| compound | case | functional | remark | result |
|---|---|---|---|---|
| amorphous SiO2 surface with an OH density of 4.1 nm⁻² | reaction O-H* + O-Cu(dmap)* → (O)2Cu* + Hdmap (later ligand exchange; following O-H* + Cu(dmap)2 → O-Cu(dmap)* + Hdmap; the grafted Cu is bonded to one O of the surface; dmap = 1-dimethylamino-2-propoxo), 1.45 nm² cell | transition-state theory on HSE06-D3(BJ)//r2SCAN+rVV10 with a CCSD(T) cluster correction | r2SCAN+rVV10 missed its lab check on barriers; may be largely strain; one patch of a glass that a learned potential made; the products lie above the transition state | log10 of the rate constant in s⁻¹ from the start of the path at 100 °C 10.7; log10 of the rate constant in s⁻¹ from the start of the path at 200 °C 11.1; log10 of the rate constant in s⁻¹ from the start of the path at 300 °C 11.4; log10 of the rate constant in s⁻¹ from the start of the path at 400 °C 11.7 |
| chlorine-passivated Si0.5Ge0.5(100)-2×1 surface with a single Cl bonded to every dimer atom | etch step (*Ge)SiCl3 + *Ge-Cl → *Ge + *Ge + SiCl4(g) (SiCl4 leaving, with a neighbour's Cl; once the site has reacted with 2 Cl2), at the Si that starts bonded to Cl at 2.07, Cl at 2.07, Cl at 2.08, Cl at 2.68 and Ge at 2.55 Å, whose 2.55 Å bond breaks, 1.22 nm² cell | r2SCAN+rVV10 | this method missed its lab check on barriers; includes the strain of a crowded layer; one random arrangement of the alloy | kinetic barrier 0.29 eV; largest forward energy span between any two states of the reaction profile, including desorption 0.32 eV |